Simulation summary

Compound, Symmetry, Functional, Longitudinal sound velocity vl (polycrystalline) [km s⁻¹], Transverse elastic wave velocity in the polycrystal [km s⁻¹], Elastic Debye temperature θD [K]
MgTaRu2, Fm-3m, PET-OMAD-S (machine-learned potential), 5.303, 2.822, 382.4
ordered In0.4Ga0.4Al0.2N, Imm2, PBEsol, 6.672, 3.640, 518.4
Cs2SrSnCl6, Fm-3m, PET-MAD-S 1.6 (machine-learned potential), 3.361, 1.733, 175.7
AgCuSb, F-43m, PET-OMat-S (machine-learned potential), 3.538, 1.668, 206.0
ordered AlP0.25As0.5Sb0.25, Pmm2, PBEsol, 5.769, 3.236, 373.6
Ca4Au4BiSb3, P-43m, SevenNet-0 (machine-learned potential), 3.026, 1.353, 151.3
Al3PAs2, Imm2, PBEsol, 6.341, 3.553, 420.1
BaSr3AsSe2I, Pm, PBEsol, 3.760, 2.166, 223.0
V2NiPt2Pd, Pmm2, PBEsol, 5.421, 2.844, 399.1
NiIn2, Fm-3m, SevenNet-0 (machine-learned potential), 3.538, 1.554, 192.6
Mg2Sc6NO, Fm-3m, SevenNet-0 (machine-learned potential), 6.961, 3.645, 462.3
ZrCu2SiGe, Cmcm, HSE06, 5.487, 2.817, 381.6